With HSE, we obtain for Al4ZrTi2O12 in R-3 a formation energy from the elements of -3.23 eV/atom. With mBEEF, we obtain for ordered In0.25Al0.75As0.75Sb0.25 in Cm a hole eff. mass (directional harmonic avg.) of 0.217 m₀. With PET-MAD-S 1.6 (machine-learned potential), we obtain for SrCaNF in R3m a lowest optical phonon frequency at Γ (imaginary shown as negative) of 127.4 1/cm. Calculations on a neutral H interstitial in Ag5Cu6Al in Cm (36-atom cell) with r²SCAN+SOC yield a DOS within ~0.4 eV of EF of 0.256 states/eV per atom.